Calculated properties

Q: What does DD-RSH-CAM give for a Ti dopant on a Cd site in cubic cadmium sulfide (F-43m)?
A: The d_NN(Ti–S) at q = +2 is 2.28 angstrom, the distance of the Ti atom from the lattice site, charge +2 is 0.03 angstrom, the d_NN(Ti–S) at q = +1 is 2.40 angstrom, the distance of the Ti atom from the lattice site, charge +1 is 0.04 angstrom, the d_NN(Ti–S) at q = 0 is 2.51 angstrom and the distance of the Ti atom from the lattice site, charge 0 is 0.03 angstrom.